First-principles data

With r2SCAN+rVV10, we obtain for Mn at infinite dilution in Ti3Te4 in No. 12 (remark: it replaces Ti) a dissolution energy at saturation of -0.02 eV, a volume change ΔV of 0.3 Å³ per solute atom and an impurity magnetic moment of -4.2 μB.
With DFT-r2SCAN, we obtain for a Cu2Pd3Ba(10-11) slab in No. 191 (terminated by half a plane of Pd over Cu) a scalar surface stress ½ Tr f (positive if tensile) of 0.7 N/m.
With DFT-r2SCAN, we obtain for an Y2P4O13(010) slab in No. 20 (terminated by 2 O over P2O2, from the bulk band edges) an ionisation energy of 8.8 eV.
Calculations on As on Al's site in In7AlAs8 in F-43m with DFT-HSE06 (remark: further charges may be stable) yield a (+2/+1) thermodynamic transition level above the valence band edge of 0.23 eV, a (+2/+1) thermodynamic transition level below the conduction band edge of 0.47 eV, a (+1/0) thermodynamic transition level above the valence band edge of 0.52 eV and a (+1/0) thermodynamic transition level below the conduction band edge of 0.17 eV.
With DFT-HSE06, we obtain for the (10-2) surface of Ge3SeS2 in P21/m (ending in Ge over GeS, from the bulk band edges) a conduction band minimum below the vacuum level of 3.7 eV.
With r2SCAN with HSE06 band edges, we obtain for interstitial In in RbIn5S8 in C2/m (remark: further charges may be stable) a (+3/+1) thermodynamic transition level above the valence band edge of 1.67 eV and a (+3/+1) thermodynamic transition level below the conduction band edge of 0.66 eV.
Calculations on a bixbyite dysprosium(III) oxide(111) slab (terminated by 3 O over 3 O and 3 O, from the bulk band edges) with DFT-r2SCAN (remark: 4f levels left out) yield an ionisation energy of 6.2 eV.
With DFT-HSE06, we obtain for a Mg-on-Hf substitution neighboring H at an interstitial site in ordered Hf0.5Zr0.5O2 in No. 7 (an ordered alloy) (remark: the host may rearrange around Mg_Hf–H_i(+2); a lower state of Mg_Hf–H_i(+2) may be missing; the host may rearrange around Mg_Hf(+1); a lower state of Mg_Hf(+1) may be missing) a binding energy of the complex (Mg_{Hf}⁺¹ + H_{i}⁺¹ → (Mg_{Hf}–H_{i})⁺², energy cost of separating the pair) of 0.60 eV.
With r2SCAN with HSE06 band edges, we obtain for Br vacancy in La2NBr2F in Ibam a number of unpaired electrons (q = +1) of 0.00 and a number of unpaired electrons (q = 0) of 1.
With r2SCAN+U, we obtain for the (110) surface of Ge2MoO6 in C2/c (ending in Ge over 3 O) a specific surface energy of 0.8 J m-2.
With DFT-r2SCAN, we obtain for an AlHo2Si2(121) slab in No. 71 (terminated by Ho over Si) an electron work function of 3.5 eV.
Calculations on an AlSiP3(100) slab in No. 62 (terminated by 3 P over Al2Si2, from the bulk band edges) with DFT-r2SCAN yield a conduction band minimum below the vacuum level of 5.0 eV.
Calculations on Mg on Y's site in YCoO3 in Pnma (in equilibrium with the phases into which the crystal would decompose) with r2SCAN with HSE06 band edges (remark: further charges may be stable) yield a formation energy in the 0 charge state with the Fermi level at the valence band maximum of 2.99 eV and a formation energy in the -1 charge state with the Fermi level at the valence band maximum of 3.31 eV.
Calculations on diffusion of Zr-site Pd via Zr vacancies in rocksalt zirconium mononitride with DFT-r2SCAN yield a migration barrier for 3D diffusion of 2.85 eV.
Calculations on Cd vacancy in CdZnSe2 in Pmn21 with r2SCAN+rVV10 with HSE06 band edges (remark: further charges may be stable) yield a number of unpaired electrons (q = +2) of 0.00, a number of unpaired electrons (q = -1) of 1 and a number of unpaired electrons (q = -2) of 0.00.
With r2SCAN with HSE06 band edges, we obtain for an O-on-P substitution in MgSiAsP in No. 24 a ZPL for capture of a valence-band hole (initial charge state 0) of 0.96 eV, a lattice relaxation energy for hole capture by the 0 charge state of 0.49 eV, an avg. phonon energy (h⁺ capture at q = 0) of 28 meV, a classical NMP hole-capture barrier (initial charge state 0) of 0.11 eV, a luminescence band maximum for radiative capture of a hole by the defect with charge 0 of 0.47 eV and a full width at half maximum of the emission band at 300 K for hole capture at charge 0 of 0.39 eV.